| Formula | Symmetry | Theory | Result |
|---|---|---|---|
| AuRb$_2$BrF$_8$ | Immm | DFT (r2SCAN) | formation energy -1.84 eV per atom |
| V$_5$CdTl$_4$O$_{15}$Cl | P4 | DFT (r2SCAN) | number of 6s electrons per thallium atom in filled states 1.9; occupied Tl 6s band center relative to the valence band maximum -2.36 eV; number of 6p electrons per thallium atom in filled states 0.5; occupied Tl 6p band center relative to the valence band maximum -2.61 eV; number of 4d electrons per cadmium atom in filled states 9.9; occupied Cd 4d band center relative to the valence band maximum -6.32 eV |
| FrRbO$_4$ | C2/m | DFT (r2SCAN) | electron effective mass 2.70 m₀ |
| GaZr4N2S | P-6m2 | DFT (r2SCAN) | ω$_p$ 4.10 eV; rms electron group velocity at E$_F$ 5.33 ×10⁵ m/s; interconnect figure of merit ρλ 16.9 ×10⁻¹⁶ Ω m²; lowest Drude plasma frequency 2.35 eV; maximum plasma energy ħω_p 4.73 eV; resistivity scaling figure of merit ρλ for the best axis 12.8 ×10⁻¹⁶ Ω m² |
| TaInBiO$_6$ | P4$_2$nm | hybrid DFT (HSE06) | theoretical energy gap including spin-orbit interaction 0.00 eV |
| AuCs$_3$Cl$_2$ | Immm | r2SCAN+rVV10 | electron density-of-states effective mass 2.9 m₀; 300 K effective density of conduction-band states N$_C$ 1.2e+20 per cm³; energy offset of the second conduction band from the first 0.16 eV; hole effective mass 1.3 m₀; m*$_{DOS}$,h 3.3 m₀; effective DOS N$_v$ (T = 300 K) 1.5e+20 per cm³ |
| Rh$_5$Mg$_4$Sc | P4/mmm | DFT (r2SCAN) | average Bader charge of Sc 1.55 e; average Bader charge of Mg 1.58 e; average Bader charge of Rh -1.58 e |
| MnTl$_2$GeCl$_6$ | R-3 | r2SCAN+U+rVV10 | splitting between the top valence band and the next same-spin band 0.42 eV |